First-principles data

FeCoPd2 (I4/mmm)
functional: PBEsol+SOC
density of states N(E) averaged over approximately E_F ± 0.2 eV: 0.773 states/eV per atom
largest single-site spin moment (m_max): 2.974 μB
largest orbital moment magnitude on any atom: 0.097 μB

stannite CdAg₂GeSe₄, Ni substitutional on Ag (NiAg), 1 out of 10
functional: r2SCAN meta-GGA
total magnetic moment per cell: 1.074 μB
largest single-site spin moment (m_max): 0.916 μB